[vdW-DF-C09] L12 Pt3Ni in Pm-3m, +2.25% shear strain between [110] and [001] (remark: doubtful): electron spin polarization in an energy window around EF = -43.85 %, E_strain = 2.284 meV/atom
[PBEsol] orthorhombic W2Mo4Co3Ru in Amm2 (remark: doubtful): electron spin polarization in an energy window around EF = -10.70 %, frequency of the highest optical mode at Γ in the computed cell = 252.7 cm^-1
[PBEsol] cubic CeAu2Mg in Fm-3m: electron spin polarization in an energy window around EF = 51.72 %, largest on-site spin moment = 0.438 μB
[PBEsol] rhombohedral CaCuF6 in R-3, +1.6% biaxial strain in the (0001) plane: electron spin polarization in an energy window around EF = 99.98 %, largest on-site spin moment = 0.518 μB, E_strain = 0.492 meV/atom, average in-plane stress (tensile positive) = 0.300 GPa